SevenNet-0 (machine-learned potential) gives Hf2Zr4CN5 (space group P3m1) a compression modulus of 258 GPa. DFT (PBEsol) gives tetragonal Pb2SbF (space group P4/mmm, no. 123) a compression modulus of 49 GPa. PET-OMAD-S (machine-learned potential) gives LiPSe2 (space group Cc) a compression modulus of 23 GPa. SevenNet-0 (machine-learned potential) predicts that rhombohedral CuBiO3 (space group R-3c, no. 167) has a compression modulus of 92 GPa. MACE-MPA-0 (machine-learned potential) predicts that tetragonal MoGeNi (space group I4mm, no. 107) has a compression modulus of 176 GPa. PBE+D3(BJ) predicts that rhombohedral NaAsSe2 (space group R-3m, no. 166) has a compression modulus of 47 GPa. DFT (LDA) predicts that Ca3NSb (space group Pm-3m) has a compression modulus of 69 GPa. MACE-MPA-0 (machine-learned potential) predicts that orthorhombic Ta3V2N5 (space group Amm2, no. 38) has a compression modulus of 327 GPa. SevenNet-l3i5 (machine-learned potential) predicts that hexagonal AuCoIn (space group P6_3/mmc, no. 194) has a compression modulus of 129 GPa. GFN1-xTB (tight binding) predicts that trigonal ordered AlP0.25As0.5Sb0.25 (space group P3m1, no. 156) (in the Ga4PAs2Sb lattice) has a compression modulus of 38 GPa. MACE-MPA-0 (machine-learned potential) gives tetragonal Ba2TiNbO6 (space group P4/mmm, no. 123) a compression modulus of 158 GPa. DFT (PBE) predicts that tetragonal ordered Sn0.5Si0.5C (space group I-42d, no. 122) has a compression modulus of 165 GPa. DFT (PBEsol) gives antiperovskite Sc3InC (space group Pm-3m) a compression modulus of 106 GPa. PET-MAD-S 1.6 (machine-learned potential) predicts that WSe3 (space group P6/mmm) has a compression modulus of 71 GPa. PET-OMAD-S (machine-learned potential) predicts that Sn3Si5 (space group P3m1) has a compression modulus of 63 GPa. GFN1-xTB (tight binding) predicts that trigonal NbW2MoS8 (space group P3m1, no. 156) has a compression modulus of 58 GPa.